DFT results

bixbyite In2O3, Cu_{In}, charge -1, spin 1/2, on the In site with 6 O at a mean 2.19 Å, about C2 symmetry, nucleus: In with 6 O at 2.15 to 2.23 Å, 3.29 Å from the atom with the most spin, mean of 2 alike by DD-PBE0 on HSE06 geometries => ¹¹⁵In nuclear quadrupole coupling constant 96.4 MHz, N↑ − N↓ in the atom's Voronoi cell -0.001 electrons